Calculated properties

compound & system & method & remark & result \\
\hline
bare C54-phase TiSi$_2$(001) & surface Ti atom (bonded to 6 Si, and to N, O and C of the adsorbate; level with the adsorbate-free surface's top heavy atom) beside reacted Co(CO)3(NO) (split into C3CoO3 (on Si and Ti), N (on Si and Ti) and O (on Si and Ti)), θ = 0.64 nm⁻² & r²SCAN ΔSCF on r²SCAN+rVV10 geometries & its lab check passed, but had no case like this; the thin slab distorts; the surface is metastable, as it has a lower form; other products may be lower & core-level Ti 2p3/2 binding-energy shift (relative to the substrate's own line) 0.72 eV; initial-state part of the Ti 2p3/2 shift (relative to the substrate's own line) 1.04 eV; final-state (screening) part of the Ti 2p3/2 shift (relative to the substrate's own line) -0.32 eV \\
clean TiN(100) & surface Ti atom (bonded to H and 5 N; 0.1 Å above the adsorbate-free surface's top heavy atom) beside the adsorbed product of the step BH3 → BH2* + H*, θ = 0.86 nm⁻² & r²SCAN ΔSCF on r²SCAN+rVV10 geometries & its lab check passed, but had no case like this; the product may have lower forms & core-level Ti 2p3/2 binding-energy shift (relative to the substrate's own line) 0.24 eV; initial-state part of the Ti 2p3/2 shift (relative to the substrate's own line) 0.16 eV; final-state (screening) part of the Ti 2p3/2 shift (relative to the substrate's own line) 0.08 eV \\
hexagonal La$_2$O$_3$(0001) hydroxylated to 10.0 OH groups/nm² & Ti atom (in C4H12N2Ti; bonded to 2 N, and to 2 O of the surface) of the adsorbed product of the step O-H* + O-Ti(NMe2)3* → (O)2Ti(NMe2)2* + HNMe2 (earlier: Ti(NMe2)4 binds at O-H and loses NMe2 as HNMe2), θ = 0.83 nm⁻² & PBEsol ΔSCF on r²SCAN+rVV10 geometries & not checked against measurements; one of several forms of this termination; the surface is metastable, as it has a lower form; the product may have lower forms; a little less sure, as it converged slowly; less sure for a transition metal in a compound & core-level Ti 2p3/2 binding-energy shift (relative to Ti bonded to 4 N in gaseous Ti(NMe2)4) -1.00 eV \\
dimerized Si(100) (2×1) fully covered by OH/H pairs, one per dimer, with the OH groups in line along one side of the row & Ti atom (bonded to 4 I, and to O of the surface) of intact adsorbed TiI4, θ = 0.85 nm⁻² & r²SCAN ΔSCF on r²SCAN+rVV10 geometries & not checked against measurements; the surface is metastable, as it has a lower form; less sure, as electrons probably drifted into a level that the hole pulls down; less sure for a transition metal in a compound & core-level Ti 2p3/2 binding-energy shift (relative to Ti bonded to 4 I in gaseous titanium tetraiodide) -2.23 eV; final-state (screening) part of the Ti 2p3/2 shift (relative to Ti bonded to 4 I in gaseous titanium tetraiodide) -1.97 eV \\
clean (110) face of TiO$_2$ in the rutile structure & surface Ti atom (bonded to 5 O, and to O of the adsorbate; 1.2 Å below the adsorbate-free surface's top heavy atom; one of 2 alike) beside reacted acetylacetone (enol) (split into C5H7O2 (on Ti) and H (on O)), θ = 0.87 nm⁻² & r²SCAN ΔSCF on r²SCAN+rVV10 geometries & other products may be lower; less sure, as electrons probably drifted into a level that the hole pulls down; less sure for a transition metal in a compound & core-level Ti 2p3/2 binding-energy shift (relative to the substrate's own line) 0.19 eV; final-state (screening) part of the Ti 2p3/2 shift (relative to the substrate's own line) -0.06 eV \\
bare GaAs(110) & Ti atom (in C6H18N3Ti; bonded to 3 N, and to As of the surface) of the adsorbed product of the step Ti(NMe2)4 → Ti(NMe2)3* + NMe2*, coverage 0.74 per nm² & PBEsol ΔSCF on r²SCAN+rVV10 geometries & not checked against measurements; the product may have lower forms; less sure, as electrons probably drifted into a level that the hole pulls down; less sure for a transition metal in a compound & core-level Ti 2p3/2 binding-energy shift (relative to Ti bonded to 4 N in gaseous Ti(NMe2)4) 0.09 eV \\